First-principles data

tetragonal Pb<sub>2</sub>TeS (P4/mmm, #123) by rev-vdW-DF2 → bulk modulus 43 GPa
hexagonal MoWS<sub>2</sub>Te<sub>2</sub> (P-6m2, #187) by r2SCAN+rVV10 → bulk modulus 50 GPa
hexagonal BiCa<sub>3</sub>PAs<sub>2</sub> (P-6m2, #187) by MACE-MPA-0 (machine-learned potential) → bulk modulus 36 GPa
trigonal Hg<sub>2</sub>SSe (P3m1, #156) by PET-OMAD-S (machine-learned potential) → bulk modulus 54 GPa